Calculated properties

Compound	Space group	Method	Volume [Å^3/atom]
Ti3Ta3Al2C4	No. 164	DFT-PBEsol	13